First-principles data

[HSE] magnesium bismuth antimonide Mg12Bi7Sb in R-3: computed bandgap energy = 0.8 eV